Calculated properties

compound & system & method & remark & result \\
\hline
amorphous InGaZnO_x (In/Ga/Zn molar ratio 1/1/2) & Zn atom (bonded to 4 O; 3.48 Å from the defect) at interstitial H (charge -1; as a hydroxyl; nearest metals Zn at 2.2 Å, In at 2.4 Å, Zn at 2.4 Å, Zn at 2.7 Å and Zn at 3.0 Å) & LAK on r2SCAN geometries & such values missed their lab check; a learned potential made the glass; it may ionize in a larger cell; metals trap two of the electrons, and in HSE06 such forms are almost never as stable as charge +1 & ⁶⁷Zn quadrupolar coupling constant C_Q -23.8 MHz \\
Si (Fd-3m) with Be on 0.781% of the Si sites (3.9×10²⁰ cm⁻³) & periodic array of neutral dopants, at the undoped r2SCAN lattice, no spin-orbit coupling & DFT-r2SCAN & not checked against measurements & distance of E$_F$ below the VB edge (undoped host, equal number of holes, jellium countercharge) 0.256 eV \\
CuCl(110) & ligand transfer Cl* + BBr3 → Br* + BClBr2, which hands Br to a top Cu atom (originally bonded to 3 Cl), 1.60 nm² cell & ωB97M-V//r2SCAN+rVV10 & r2SCAN+rVV10 missed its lab check on barriers; the whole slab distorted, so it may not be the real surface & activation energy from the adsorbed state 0.78 eV; TS energy relative to separated reactants 0.16 eV; barrier for the reverse step, starting from an intermediate 0.04 eV \\
Ge & Er substitutional, q = +1, Er relaxed off-site, no electron–phonon scattering, defect density 1e20 cm⁻³ & r2SCAN + T-matrix and Boltzmann transport & this method missed its lab check on dopants that give free carriers; rough, as its electronic state depends on the k-points; sensitive to a small gap between the defect's levels; its structure depends on the supercell's size & avg. phonon-defect relaxation rate 1/τ$_{def}$ (f = 0.5 THz) 0.24 ns⁻¹; avg. phonon-defect relaxation rate 1/τ$_{def}$ (f = 1 THz) 66 ns⁻¹; avg. phonon-defect relaxation rate 1/τ$_{def}$ (f = 1.5 THz) 86 ns⁻¹; avg. phonon-defect relaxation rate 1/τ$_{def}$ (f = 2 THz) 120 ns⁻¹; avg. phonon-defect relaxation rate 1/τ$_{def}$ (f = 3 THz) 94 ns⁻¹; avg. phonon-defect relaxation rate 1/τ$_{def}$ (f = 4 THz) 40 ns⁻¹ \\